Computed values

formula	case	theory	remark	depth of the valence band maximum below the higher of the two surface vacuum levels [eV]	depth of the valence band maximum below the lower of the two surface vacuum levels [eV]	E_EA on the high-vacuum-level side of the film [eV]	electron affinity of the surface with the lower vacuum level [eV]
vacuum-separated Hf0.5Zr0.5O2 (111) slab containing 2 cation planes and constructed from the nonpolar orthorhombic structure (space group Pbcn)	Miller indices referred to a 4.9 × 5.7 × 5.2 Å cell, alternating Hf and Zr planes, clean surface	r2SCAN+rVV10	not checked against measurements; it may have no barrier to the lower form; only metastable; the k-mesh can miss a band edge	7.14	6.93	2.84	2.63